Calculated properties

| Crystal | Symmetry | measured | Functional | Result |
|---|---|---|---|---|
| Li5Ni3O8 | Cm | - | hybrid DFT (HSE06) | net moment 0.0 μB/atom |
| Ta3Ba2KO10 | I4mm | Ta3Ba2KO10 (phase not stated): band gap = 3.5 eV (powder) | hybrid DFT (HSE06) | calculated band gap 3.4 eV |
| HgCdTe2 | Pmc21 | - | r2SCAN+rVV10 | energy of formation -0.3 eV/atom |
| ReMgO4 | P2/c | - | DFT (r2SCAN) | net moment 0.2 μB/atom |
| NaMgGaF6 | R3 | - | r2SCAN+U | volume 12 Å³/atom |
| HfRhIr | Pnma | - | DFT (r2SCAN) | volume 16 Å³/atom |
| Bi2PbTeS3 | R-3m | - | hybrid DFT (HSE06) | calculated band gap 0.0 eV |
| CrTiO5P | C2/c | - | DFT (r2SCAN) | net moment 0.4 μB/atom |